{"formula": "Sr3AuIn3Ge2", "sg": "P-62m", "case": "(10-10)-oriented surface, slab thickness = 19.6 Å", "xc": "BLYP", "remark": "doubtful: it includes the strain energy of another functional's geometry", "surface energy [J/m²]": 0.50}
{"formula": "MgHg2Te3", "sg": "Cmc21", "case": "(100) surface, 6.9 Å film", "xc": "LDA", "remark": "doubtful: it includes the strain energy of another functional's geometry", "surface energy [J/m²]": 0.23}
{"formula": "Mg2ZrIr3", "sg": "Cmmm", "case": "(010) surface, 6.7 Å film", "xc": "PBEsol", "surface energy [J/m²]": 2.31}
{"formula": "Pb4SnSe2Te3", "sg": "Imm2", "case": "(010)-oriented surface, slab thickness = 6.3 Å", "xc": "r2SCAN+rVV10", "remark": "doubtful: it includes the strain energy of another functional's geometry", "surface energy [J/m²]": 0.25}
{"formula": "Pd13Ni2", "sg": "P-1", "case": "(100)-oriented surface, slab thickness = 9.3 Å", "xc": "HSE06", "remark": "doubtful: it includes the strain energy of another functional's geometry", "surface energy [J/m²]": 1.54}
{"formula": "Au2Bi3", "sg": "P63/mmc", "case": "(0001)-oriented surface, slab thickness = 20.0 Å", "xc": "r2SCAN+SOC", "surface energy [J/m²]": 0.41}
{"formula": "ScPt2Zn", "sg": "P4/mmm", "case": "(110)-oriented surface, slab thickness = 7.0 Å", "xc": "vdW-DF", "surface energy [J/m²]": 1.19}
{"formula": "Hf2ZrN", "sg": "Cmmm", "case": "(100)-oriented surface, slab thickness = 7.2 Å", "xc": "SevenNet-l3i5 (machine-learned potential)", "surface energy [J/m²]": 0.84}